DFT results

[PBEsol on HSE06 geometries] ordered Hf₀.₅Zr₀.₅O₂ in Pc, pair made of a Ta substitutional on Hf and an Y substitutional on Zr (Ta_Hf–Y_Zr), polar orthorhombic phase, Hf and Zr in alternate (001) planes, charge +1, spin 1/2, about C1 symmetry, nucleus: Hf with 7 O at 2.05 to 2.21 Å, 2.16 Å from the atom with the most spin (remark: a lower, rearranged state exists): net spin on the atom (in its Voronoi cell) = -0.011 electrons
[DD-PBE0 on HSE06 geometries] monoclinic hafnium dioxide, pair made of a Ba substitutional on Hf and a W substitutional on Hf (Ba_Hf–W_Hf), charge +1, spin 1/2, about C1 symmetry, nucleus: Hf with 7 O at 2.00 to 2.79 Å, 2.79 Å from the atom with the most spin (remark: a lower, rearranged state exists): net spin on the atom (in its Voronoi cell) = -0.009 electrons
[HSE] zircon-type hafnium orthosilicate, pair made of an Al substitutional on Si and a Ti substitutional on Hf (Al_Si–Ti_Hf), charge +2, spin 3/2, about C1 symmetry, nucleus: Ti with 7 O at 1.93 to 2.30 Å, part of the defect, 4.64 Å from the atom with the most spin: net spin on the atom (in its Voronoi cell) = -0.036 electrons, net s spin on the atom (in its PAW sphere) = -0.002 electrons, net p spin on the atom (in its PAW sphere) = -0.004 electrons, net d spin on the atom (in its PAW sphere) = -0.034 electrons
[r2SCAN on HSE06 geometries] diamond cubic elemental silicon in Fd3̄m, pair made of Au at a substitutional site and the Cr interstitial (Au_Si–Crᵢ), charge +1, spin 1, about C3v symmetry, nucleus: Si with 4 Si at 2.35 to 2.36 Å, 8.21 Å from the atom with the most spin, mean of 3 alike (remark: may be spin-contaminated): net spin on the atom (in its Voronoi cell) = -0.029 electrons